{"compound": "BiAsO₄", "space_group": "I4₁/amd", "method": "r2SCAN with spin–orbit coupling", "SOC-induced valence-band spin splitting [meV]": 0.00, "valence-band spin-splitting strength α_v [eV Å]": 0.00, "conduction-electron spin splitting [meV]": 0.00, "CB spin-splitting coefficient α [eV Å]": 0.00}
{"compound": "C10H18BaN2O18", "space_group": "C2/m", "method": "r2SCAN with spin–orbit coupling", "SOC-induced valence-band spin splitting [meV]": 0.00, "valence-band spin-splitting strength α_v [eV Å]": 0.00, "conduction-electron spin splitting [meV]": 0.00, "CB spin-splitting coefficient α [eV Å]": 0.00}
{"compound": "CaBi₂TiO₆", "space_group": "R3", "method": "r2SCAN with spin–orbit coupling", "SOC-induced valence-band spin splitting [meV]": 28, "conduction-electron spin splitting [meV]": 400}
{"compound": "Sr₂CaMoN₄", "space_group": "Pmn2₁", "method": "r2SCAN with spin–orbit coupling", "SOC-induced valence-band spin splitting [meV]": 0.00, "conduction-electron spin splitting [meV]": 1}
{"compound": "C₁₂H₁₀Cl₂N₂Zn", "space_group": "P-1", "method": "r2SCAN with spin–orbit coupling", "SOC-induced valence-band spin splitting [meV]": 0.00, "valence-band spin-splitting strength α_v [eV Å]": 0.00, "conduction-electron spin splitting [meV]": 0.00, "CB spin-splitting coefficient α [eV Å]": 0.00}
{"compound": "Ba(PF6)2", "space_group": "P-4m2", "method": "r2SCAN with spin–orbit coupling", "SOC-induced valence-band spin splitting [meV]": 0.00, "conduction-electron spin splitting [meV]": 0.00}
{"compound": "Ba4Ga2Te2S5", "space_group": "P4/mbm", "method": "r2SCAN with spin–orbit coupling", "SOC-induced valence-band spin splitting [meV]": 0.00, "valence-band spin-splitting strength α_v [eV Å]": 0.00, "conduction-electron spin splitting [meV]": 0.00, "CB spin-splitting coefficient α [eV Å]": 0.00}
{"compound": "CsRb₂InP₂", "space_group": "Ibam", "method": "r2SCAN with spin–orbit coupling", "SOC-induced valence-band spin splitting [meV]": 0.00, "valence-band spin-splitting strength α_v [eV Å]": 0.00, "conduction-electron spin splitting [meV]": 0.00, "CB spin-splitting coefficient α [eV Å]": 0.00}
{"compound": "AgSbSCl2", "space_group": "Cmcm", "method": "r2SCAN with spin–orbit coupling", "SOC-induced valence-band spin splitting [meV]": 0.00, "valence-band spin-splitting strength α_v [eV Å]": 0.00, "conduction-electron spin splitting [meV]": 0.00, "CB spin-splitting coefficient α [eV Å]": 0.00}
{"compound": "Ag2ZnSnS4", "space_group": "I-4", "method": "r2SCAN with spin–orbit coupling", "SOC-induced valence-band spin splitting [meV]": 2, "valence-band spin-splitting strength α_v [eV Å]": 0.09, "conduction-electron spin splitting [meV]": 0.00, "CB spin-splitting coefficient α [eV Å]": 0.05}
{"compound": "Sr₂CaWO₆", "space_group": "Fm-3m", "method": "r2SCAN with spin–orbit coupling", "SOC-induced valence-band spin splitting [meV]": 0.00, "valence-band spin-splitting strength α_v [eV Å]": 0.00, "conduction-electron spin splitting [meV]": 0.00, "CB spin-splitting coefficient α [eV Å]": 0.00}
{"compound": "C17H17BrN2", "space_group": "P-1", "method": "r2SCAN with spin–orbit coupling", "SOC-induced valence-band spin splitting [meV]": 0.00, "valence-band spin-splitting strength α_v [eV Å]": 0.00, "conduction-electron spin splitting [meV]": 0.00, "CB spin-splitting coefficient α [eV Å]": 0.00}
{"compound": "Hf₃ZrS₈", "space_group": "R-3m", "method": "r2SCAN with spin–orbit coupling", "SOC-induced valence-band spin splitting [meV]": 0.00, "valence-band spin-splitting strength α_v [eV Å]": 0.00, "conduction-electron spin splitting [meV]": 0.00, "CB spin-splitting coefficient α [eV Å]": 0.00}
{"compound": "K₃Co₂H₉", "space_group": "P6₃/mmc", "method": "r2SCAN with spin–orbit coupling", "SOC-induced valence-band spin splitting [meV]": 0.00, "valence-band spin-splitting strength α_v [eV Å]": 0.00, "conduction-electron spin splitting [meV]": 0.00, "CB spin-splitting coefficient α [eV Å]": 0.00}
{"compound": "LiAgMgCl4", "space_group": "Imma", "method": "r2SCAN with spin–orbit coupling", "SOC-induced valence-band spin splitting [meV]": 0.00, "valence-band spin-splitting strength α_v [eV Å]": 0.00, "conduction-electron spin splitting [meV]": 0.00, "CB spin-splitting coefficient α [eV Å]": 0.00}
{"compound": "TlY₃O₆", "space_group": "R-3", "method": "r2SCAN with spin–orbit coupling", "SOC-induced valence-band spin splitting [meV]": 0.00, "valence-band spin-splitting strength α_v [eV Å]": 0.00, "conduction-electron spin splitting [meV]": 0.00, "CB spin-splitting coefficient α [eV Å]": 0.00}